At the DD-r²SCANH level, LiMg2AlO4 (Cmmm) shows a calculated E_gap of 9.55 eV.